{"compound": "Ti5Se4", "space_group": "#87", "system": "(001) in-plane biaxial strain of +0.75%", "method": "PET-MAD-S 1.6 (machine-learned potential)", "energy relative to the unstrained cell [meV/atom]": 1.171, "mean in-plane stress, positive in tension [GPa]": 1.354}